Compound; System; Functional; Remark; Gibbs energy of reaction at 298 K and 1 bar [kJ/mol]; Gibbs energy of reaction at 500 K and 1 bar [kJ/mol]; Gibbs energy of reaction at 700 K and 1 bar [kJ/mol]
gas-phase reaction MoCl4(NCMe)2 + SiH4 → MoHCl3(NCMe)2 + SiH3Cl; NCMe: acetonitrile; ωB97M-V//PBE0-D3(BJ); not checked against measurements; 9; 3; -4